Calculated properties

At the r²SCAN ΔSCF on r²SCAN+rVV10 geometries level, a Hf atom (in C4H13HfN2O; bonded to O and 2 N, and to 2 O of the surface) of the adsorbed product of the step O-Hf(NMe2)3* + H2O → O-Hf(NMe2)2(OH)* + HNMe2 (earlier: Hf(NMe2)4 binds at O-H and loses NMe2 as HNMe2) on a-InGaZnO4 with OH coverage of 6.9 nm⁻² (adsorbed at an areal density of 0.86/nm²) (remark: its lab check passed, but had no case like this; one small patch, and a learned potential made the glass; the surface is metastable, as it has a lower form; its calibration, in a metal, may not carry over; the product may have lower forms; less sure for a transition metal in a compound) shows an EB(Hf 4f7/2) (adsorbate-free surface E_vac = 0, calibrated to one experimental line) of 20.69 eV.
According to HSE06 + one-dimensional multiphonon theory, a nearest-neighbor Sc(Si)–V(Si) pair in 4H-silicon carbide (P63mc, No. 186) (on two quasi-cubic Si lattice sites, total spin moment 2 μB in the -1 charge state and 3 μB in the -2 charge state, a metastable rather than ground state in the -2 charge state) (remark: the same atoms are lower as another defect; the spin is unsure; a lower electronic state was found; the pair isn't bound at some charges; the carrier changes its orbital on the way; one vibration describes it poorly; from an extrapolated curve; such values missed their lab check badly, and real capture can be far faster) has a direct MPE electron capture cross section at 300 K (initial charge -1) of 1.2e-19 cm², a direct MPE electron capture cross section at 150 K (initial charge -1) of 1.6e-21 cm², a direct MPE electron capture cross section at 450 K (initial charge -1) of 6.7e-19 cm², an electron capture coefficient Cn at 300 K by direct multiphonon capture, initial charge state -1 of 2.3e-12 cm³/s and an Ea of the electron capture cross section around 300 K, defect initially in charge state -1 of 0.13 eV.
At the r²SCAN+rVV10 level, an m-HfO2 (001) slab in vacuum (P21/c, 6 cation layers) (2×1 cell, bare, doped with 1 N for O and 1 F for O per 53 Å² cell, dopants in the middle layers) (remark: not checked against measurements) shows a mean doping-induced bond-vector change in cation layer 1 from the surface, averaged over both faces of 0.01 angstrom, a mean doping-induced bond-vector change in cation layer 2 from the surface, averaged over both faces of 0.04 angstrom and a mean doping-induced bond-vector change in cation layer 3 from the surface, averaged over both faces of 0.08 angstrom.
According to ωB97M-V//r²SCAN+rVV10, the reaction Zr(CH3CN)* + 4 F* → ZrF4(CH3CN)(g) at the added Zr atom (originally bonded to 6 F) on β-ZrF4(100) with one added ZrF4 unit (1.54 nm² cell) (remark: not checked against measurements) has an energy required for desorption of the etch product of 2.70 eV.
According to HSE, Ta on Ga's site in luzonite Ga3AlAs4 (P-43m) (an ordered alloy, with the pure elements as reservoirs) (remark: a hybrid suits this metal reservoir poorly; not checked against measurements) has a defect formation energy E^f for a mid-gap Fermi level of 2.40 eV, an equilibrium charge state for a mid-gap Fermi level of 0.00 e, a defect formation energy of the +2 charge state for EF at the valence band edge of 1.48 eV, a defect formation energy of the +1 charge state for EF at the valence band edge of 1.67 eV and a defect formation energy of the 0 charge state for EF at the valence band edge of 2.40 eV.
According to r²SCAN ΔSCF on r²SCAN+rVV10 geometries, a C atom (in C2H7NSi; bonded to 3 H and N; one of 2 alike) of the adsorbed product of the step O-H* + O-SiH(NMe2)2* → (O)2SiH(NMe2)* + HNMe2 (earlier: SiH(NMe2)3 binds at O-H and loses NMe2 as HNMe2) on a-SiO2 with OH coverage of 4.1 nm⁻² (adsorbed at an areal density of 0.69/nm²) (remark: not checked against measurements; one small patch, and a learned potential made the glass; the surface is metastable, as it has a lower form; the product may have lower forms) has a C 1s core-electron binding energy shift (ΔCEBE) from C attached to 3 H and one N in gaseous (Me2N)3SiH of 0.30 eV.
At the rev-vdW-DF2 level, a layer of atomic N on the Si-terminated hexagonal MoSi2(10-11) surface (9.8 at./nm² of N) (remark: this method missed its lab check on pure metals; the layer reconstructs the surface, and other reconstructions may be lower) shows an average N adsorption energy referenced to gaseous NH3 less 3/2 H2, negative if exothermic of 0.05 eV.
According to r²SCAN+rVV10, In/TiN(111) (Ti-terminated, clean), single adatom (remark: this method missed its lab check on metal adatoms; the slab's magnetism may be an artefact) has an Ead, free-atom reference (negative for exothermic adsorption) of -3.271 eV.
According to DD-RSH-CAM, a Ni(Y) center in rhombohedral yttrium oxyfluoride (remark: this method missed its lab check on levels) has a PL FWHM (300 K, electron capture, initial charge 0) of 0.92 eV.
At the BEEF-vdW on rev-vdW-DF2 geometries level, an ordered monolayer of the amine C8H19N (R-NH2 → RNH2*, R = octyl) on uncovered β-Ga2O3 (010) surface (Γ = 4.37 molecules nm⁻², 3/cell) (remark: this kind of calculation missed its lab check; such changes were mostly too negative; includes a rearrangement of the surface) shows a ΔΦ (vacuum level shift, no band bending) of -2.52 eV.
According to PBEsol on HSE06 geometries, a nearest-neighbor Bi(Ge)–S(Ge) pair in diamond-cubic germanium (at the measured lattice, charge 0, spin 1/2, about Cs symmetry, nucleus: Ge with 4 Ge at 2.45 Å, 6.22 Å from the atom with the most spin) (remark: this charge is never the stable one; sensitive to the k-mesh; the isotropic part lacks core polarization) has an isotropic component of the germanium-73 hyperfine tensor of -9.85 MHz and a ⁷³Ge dipolar hyperfine constant T (A∥ = a_iso + 2T) of -0.27 MHz.
According to r²SCAN on HSE06 geometries, a nearest-neighbor Mn(Ga)–Sc(Ga) pair in wurtzite gallium(III) nitride (charge +1, spin 3/2, about Cs symmetry, nucleus: Sc with 4 N at 2.04 to 2.12 Å, part of the defect, 3.16 Å from the atom with the most spin) (remark: not checked against measurements; the sign means little, as η is near 1) has a nuclear quadrupole coupling constant of ⁴⁵Sc of 5.94 MHz.